First-principles data

NiSi (nickel monosilicide) [Pnma], unsupported 0.84-nm-thick nanosheet with (001) faces, made, 12-atomic-layer slab, Si-terminated on both sides, unrelaxed spacing of 0.59 Å to the subsurface Ni layer, ordered O adlayer of 5.9 atoms/nm² on the top surface
functional: DFT-r2SCAN
relaxed interlayer spacing d_1,2 (layers numbered from the top): 0.570 Å
relaxed interlayer spacing d_2,3 (layers numbered from the top): 0.602 Å
relaxed interlayer spacing d_3,4 (layers numbered from the top): 0.601 Å

Au [Fm-3m], free-standing 1.86 nm thick (100) film, 9 atomic layers
functional: DFT-r2SCAN
relaxed interlayer spacing d_1,2 (layers numbered from the top): 2.025 Å
relaxed interlayer spacing d_2,3 (layers numbered from the top): 2.063 Å
relaxed interlayer spacing d_3,4 (layers numbered from the top): 2.067 Å

CuAl2 [I4/mcm], free-standing 2.26 nm thick (110) film, 21 atomic layers, both faces Al-terminated and cut 1.35 Å above the next Al layer
functional: DFT-r2SCAN
relaxed interlayer spacing d_1,2 (layers numbered from the top): 1.257 Å
relaxed interlayer spacing d_2,3 (layers numbered from the top): 0.883 Å
relaxed interlayer spacing d_3,4 (layers numbered from the top): 0.703 Å

Ir (iridium) [Fm-3m], unsupported 1.11-nm-thick nanosheet with (111) faces, made, 5-atomic-layer slab, ordered N adsorption on the top side at a coverage of 7.8 × 10¹⁴ atoms/cm²
functional: DFT-r2SCAN
remark: the adsorbed layer is unstable against desorbing as molecules
relaxed interlayer spacing d_1,2 (layers numbered from the top): 2.292 Å
relaxed interlayer spacing d_2,3 (layers numbered from the top): 2.207 Å
relaxed interlayer spacing d_3,4 (layers numbered from the top): 2.222 Å

Ru2Si [Pnma], unsupported 0.4-nm-thick nanosheet with (010) faces, made, 2 ML thick
functional: DFT-r2SCAN
relaxed interlayer spacing d_1,2 (layers numbered from the top): 1.958 Å

W [Im-3m], free-standing 1.12 nm thick (110) film, 5 atomic layers
functional: DFT-r2SCAN
relaxed interlayer spacing d_1,2 (layers numbered from the top): 2.160 Å
relaxed interlayer spacing d_2,3 (layers numbered from the top): 2.249 Å
relaxed interlayer spacing d_3,4 (layers numbered from the top): 2.249 Å

Mo2N (dimolybdenum nitride) [I4_1/amd], unsupported 0.64-nm-thick nanosheet with (100) faces, made, 3 ML thick
functional: DFT-r2SCAN
relaxed interlayer spacing d_1,2 (layers numbered from the top): 2.102 Å
relaxed interlayer spacing d_2,3 (layers numbered from the top): 2.102 Å

WC (tungsten carbide) [P-6m2], unsupported 0.44-nm-thick nanosheet with (11-20) faces, made, 3 ML thick
functional: DFT-r2SCAN
remark: magnetic here, unlike the bulk, perhaps spuriously
relaxed interlayer spacing d_1,2 (layers numbered from the top): 1.335 Å
relaxed interlayer spacing d_2,3 (layers numbered from the top): 1.335 Å

CoSi2 (cobalt disilicide) [Fm-3m], unsupported 1.24-nm-thick nanosheet with (100) faces, made, 9-atomic-layer slab, Si termination on both surfaces, ordered N overlayer adsorbed on the upper one at a coverage of 7.1 atoms/nm²
functional: DFT-r2SCAN
relaxed interlayer spacing d_1,2 (layers numbered from the top): 1.138 Å
relaxed interlayer spacing d_2,3 (layers numbered from the top): 1.435 Å
relaxed interlayer spacing d_3,4 (layers numbered from the top): 1.299 Å

MoSi2 (molybdenum disilicide) [I4/mmm], unsupported 0.68-nm-thick nanosheet with (110) faces, made, 3-atomic-layer slab, ordered Cl adsorption on the top side at a coverage of 5.6 × 10¹⁴ atoms/cm²
functional: DFT-r2SCAN
relaxed interlayer spacing d_1,2 (layers numbered from the top): 2.244 Å
relaxed interlayer spacing d_2,3 (layers numbered from the top): 2.230 Å

VSi2 (vanadium disilicide) [P6_222], unsupported 0.63-nm-thick nanosheet with (0001) faces, made, 3 ML thick
functional: DFT-r2SCAN
remark: magnetic here, unlike the bulk, perhaps spuriously
relaxed interlayer spacing d_1,2 (layers numbered from the top): 2.128 Å
relaxed interlayer spacing d_2,3 (layers numbered from the top): 2.128 Å

NbAs (niobium arsenide) [I4_1md], unsupported 1.21-nm-thick nanosheet with (100) faces, made, 7 ML thick
functional: DFT-r2SCAN
remark: magnetic here, unlike the bulk, perhaps spuriously
relaxed interlayer spacing d_1,2 (layers numbered from the top): 1.673 Å
relaxed interlayer spacing d_2,3 (layers numbered from the top): 1.766 Å
relaxed interlayer spacing d_3,4 (layers numbered from the top): 1.735 Å